Ca4NiPt4Ag in Pmmm, No. 47 (without spin polarization) was studied in r2SCAN, where its V/N equals 21 Å^3/atom.
PbFe2O4 in P6322, No. 182 was studied in r2SCAN+U, where its V/N equals 15 Å^3/atom.
Within PBE, Ta4VB4 in Cmmm, No. 65 is found to have a V/N of 12 Å^3/atom.
MgCrP2O7 in C2, No. 5 was studied in r2SCAN+U (remark: the magnetic order is undecided), where its maximum magnetic moment on an individual atom equals 3.21 μB, its magnetic polarization J equals 0.00 T and its energy of the lowest non-ferromagnetic order relative to the ferromagnetic state equals 0.0 meV per magnetic atom.
Within HSE06, VO2F in Pmmn, No. 59 is found to have a calculated minimum direct band gap of 3.26 eV.
YWC2 in P63/mmc, No. 194 was studied in PBE, where its density equals 9.49 g/cm^3, its cohesive energy equals 7.22 eV per atom and its density of states at the Fermi level equals 0.34 per eV per atom.
Within r2SCAN, BaRu2O5Cl2 in C2 is found to have a maximum magnetic moment on an individual atom of 1.09 μB, a magnetic polarization J of 0.00 T and an energy of the lowest non-ferromagnetic order relative to the ferromagnetic state of -195 meV per magnetic atom.
Within r2SCAN, LuNiB4 in Pbam is found to have an E_form of -0.6 eV per atom.
Within r2SCANh, RbNbO3 in P4mm, No. 99 is found to have an E_form of -2.7 eV per atom.
Within r2SCAN, LaNiC2 in Cc, No. 9 is found to have a total magnetic moment per atom of 0.0 μB/atom.
CaSnN2 in R-3m, No. 166 was studied in r2SCAN, where its V/N equals 13 Å^3/atom.
Cu3ScSe3 in R-3, No. 148 was studied in r2SCAN, where its V/N equals 18 Å^3/atom.